{"formula": "m-ZrO2", "case": "Sn substitutional on Zr (Sn_Zr), -1 charge state, S = 1/2, symmetry close to C1", "xc": "DD-PBE0 on HSE06 geometries", "remark": "this charge is never the stable one", "total spin-up minus spin-down population of the O atoms [electrons]": 0.49, "total spin-up minus spin-down population of the Sn atoms [electrons]": 0.39, "total spin-up minus spin-down population of the Zr atoms [electrons]": 0.12}
{"formula": "antiferrodistortive SrTiO3", "case": "Os substitutional on Ti (Os_Ti), +2 charge state, S = 1, near-C1 symmetry", "xc": "DD-PBE0 on HSE06 geometries", "remark": "some of the distortion may be the host's own", "total spin-up minus spin-down population of the O atoms [electrons]": 0.73, "total spin-up minus spin-down population of the Os atoms [electrons]": 1.21, "total spin-up minus spin-down population of the Sr atoms [electrons]": 0.02, "total spin-up minus spin-down population of the Ti atoms [electrons]": 0.04}
{"formula": "rutile SnO2", "sg": "P42/mnm", "case": "Y substitutional on Sn (Y_Sn), charge +1, S = 1, approximately C2v symmetry", "xc": "DD-PBE0 on HSE06 geometries", "total spin-up minus spin-down population of the O atoms [electrons]": 2.04, "total spin-up minus spin-down population of the Sn atoms [electrons]": -0.03, "total spin-up minus spin-down population of the Y atoms [electrons]": -0.01}
{"formula": "zircon-type ZrSiO4", "case": "P substitutional on Si (P_Si), Q = 0, S = 1/2, point group ~Cs", "xc": "PBEsol on HSE06 geometries", "remark": "this charge is never the stable one; not a gapped ground state in this method", "total spin-up minus spin-down population of the O atoms [electrons]": 0.20, "total spin-up minus spin-down population of the P atoms [electrons]": 0.01, "total spin-up minus spin-down population of the Si atoms [electrons]": 0.02, "total spin-up minus spin-down population of the Zr atoms [electrons]": 0.77}
{"formula": "zinc oxide (ZnO)", "case": "Re substitutional on Zn (Re_Zn), Q = +2, S = 3/2, point group ~Cs", "xc": "DD-PBE0 on HSE06 geometries", "total spin-up minus spin-down population of the O atoms [electrons]": 0.66, "total spin-up minus spin-down population of the Re atoms [electrons]": 2.23, "total spin-up minus spin-down population of the Zn atoms [electrons]": 0.11}